DFT results

When a C atom (bonded to 3 H and N; one of 2 alike) of intact adsorbed HNMe2 on fluorinated (-111) facet of m-HfO2 (θ_F = 18.3 nm⁻²) (coverage 0.76 per nm²) is calculated with r²SCAN on r²SCAN+rVV10 geometries (remark: the surface is metastable, as it has a lower form; a bond of the surface opens), the Bader charge of C (ground state) is 0.31 e, the Bader charge of C (with the core hole, counting its charge) is -0.80 e, the adsorbate's gain of Bader electrons with the core hole (which overstates the charge transfer) is 0.12 and the range of the initial-state C 1s shifts over the like atoms (highest less lowest) is 0.29 eV.
We ran r²SCAN on r²SCAN+rVV10 geometries on a C atom (in CO; bonded to O, and to N and Si of the surface) of reacted Mo(CO)6 (split into C5MoO5 (on N and Si) and CO (on N and Si)) on bare (0001)-oriented β-Si3N4 surface (coverage 0.67 per nm²) (remark: the surface is metastable, as it has a lower form; other products may be lower; less sure, as electrons probably drifted into a level that the hole pulls down) and found that its Bader charge of C (with the core hole, counting its charge) is 0.06 e and its adsorbate's gain of Bader electrons with the core hole (which overstates the charge transfer) is 0.96.
When a C atom (bonded to 3 C and Hf; one of 2 alike) of intact adsorbed Hf(MeCp)2Me(OMe) on a-SiO2 with F coverage of 4.1 nm⁻² (coverage 0.69 per nm²) is calculated with r²SCAN on r²SCAN+rVV10 geometries (remark: one small patch, and a learned potential made the glass; the surface is metastable, as it has a lower form; partly dissociated, with a bond stretched by over 18%), the Bader charge of C (ground state) is 0.01 e, the Bader charge of C (with the core hole, counting its charge) is -1.25 e, the adsorbate's gain of Bader electrons with the core hole (which overstates the charge transfer) is 0.06 and the range of the initial-state C 1s shifts over the like atoms (highest less lowest) is 0.16 eV.
We ran r²SCAN on r²SCAN+rVV10 geometries on a C atom (bonded to 3 H and C; one of 2 alike) of intact adsorbed acetylacetone (enol) on bare Ta(110) (coverage 0.81 per nm²) and found that its Bader charge of C (ground state) is -0.01 e, its Bader charge of C (with the core hole, counting its charge) is -1.13 e and its adsorbate's gain of Bader electrons with the core hole (which overstates the charge transfer) is 0.58.
When a C atom (bonded to F and 2 C; one of 2 alike) of intact adsorbed hexafluorobutadiene on clean, dimerized Si0.5Ge0.5(100) with p(2x2) dimer buckling (coverage 0.82 per nm²) is calculated with r²SCAN on r²SCAN+rVV10 geometries (remark: one random arrangement of the alloy), the Bader charge of C (ground state) is 0.58 e.
We ran r²SCAN on r²SCAN+rVV10 geometries on a C atom (in a molecule with no bond to the surface; bonded to 3 H and C; one of 4 alike) of intact adsorbed SiH3(NiPr2) on bare Rh(111) surface (coverage 1.01 per nm²) (remark: at best metastable, as a reacted form is lower) and found that its Bader charge of C (ground state) is -0.03 e, its Bader charge of C (with the core hole, counting its charge) is -1.11 e, its adsorbate's gain of Bader electrons with the core hole (which overstates the charge transfer) is 0.33 and its range of the initial-state C 1s shifts over the like atoms (highest less lowest) is 0.21 eV.
When a C atom (in C5HF6O2; bonded to H and 2 C) of reacted hexafluoroacetylacetone (enol) (split into C5HF6O2 (on Cu) and H (on O)) on bare Cu2O (111) substrate (coverage 0.81 per nm²) is calculated with r²SCAN on r²SCAN+rVV10 geometries (remark: another termination may be more stable; the surface is metastable, as it has a lower form; includes a rearrangement of the slab; other products may be lower), the Bader charge of C (ground state) is 0.06 e.
When a C atom (bonded to H, C and 2 Co, and to Al of the surface) of intact adsorbed dicobalt hexacarbonyl tert-butylacetylene on clean (0001)-oriented α-Al2O3 surface (coverage 0.73 per nm²) is calculated with r²SCAN on r²SCAN+rVV10 geometries (remark: a bond of the surface opens), the Bader charge of C (ground state) is -0.69 e, the Bader charge of C (with the core hole, counting its charge) is -1.44 e and the adsorbate's gain of Bader electrons with the core hole (which overstates the charge transfer) is 0.17.
We ran r²SCAN on r²SCAN+rVV10 geometries on a C atom (bonded to 4 Cl) of intact adsorbed CCl4 on bare Cu(111) surface (coverage 1.14 per nm²) (remark: at best metastable, as a reacted form is lower) and found that its Bader charge of C (ground state) is 0.49 e, its Bader charge of C (with the core hole, counting its charge) is -0.19 e and its adsorbate's gain of Bader electrons with the core hole (which overstates the charge transfer) is 1.20.
When the oxygen–germanium complex (O_C–Ge_Si) in 4H-SiC in P63mc, hexagonal (4H polytype, charge +2, on the C site with 4 Si at 1.88 to 1.90 Å and the Si site with 4 C at 1.89 to 1.90 Å, atom: C with 3 Si at 1.88 to 1.92 Å and 1 Ge at 1.90 Å, 1.9 Å from the defect) is calculated with r²SCAN, the Bader charge of C (ground state) is -2.40 e and the change in the Bader charge of C (from the perfect crystal) is 0.37 e.
When a C atom (bonded to 2 H, N and C; one of 4 alike) of intact adsorbed Hf(NEtMe)4 on bare cubic TaN(100), distorted (coverage 0.65 per nm²) is calculated with r²SCAN on r²SCAN+rVV10 geometries (remark: the thin slab distorts; the surface is metastable, as it has a lower form; the hole is probably overscreened in this small cell), the Bader charge of C (with the core hole, counting its charge) is -0.76 e and the adsorbate's gain of Bader electrons with the core hole (which overstates the charge transfer) is 0.54.